DFT results

## Ru3CuCo3 (R3m)
PBEsol results
magnetic moment per atom: 0.49 μB/atom